Calculated properties

InMg2O6Sb (No. 146) by r2SCAN meta-GGA → m*_DOS,e 0.33 mₑ, lightest principal electron mass 0.33 mₑ, maximum directional electron effective mass 0.34 mₑ, interband spacing to the next-higher band at the electron band edge 3.97 eV, m*_DOS,h 13.32 mₑ, smallest principal effective mass of holes 3.01 mₑ
CuI2Tl (No. 119) by r2SCAN+rVV10 → m*_DOS,e 1.18 mₑ, lightest principal electron mass 0.47 mₑ, maximum directional electron effective mass 0.61 mₑ, interband spacing to the next-higher band at the electron band edge 0.71 eV, m*_DOS,h 4.97 mₑ, smallest principal effective mass of holes 1.12 mₑ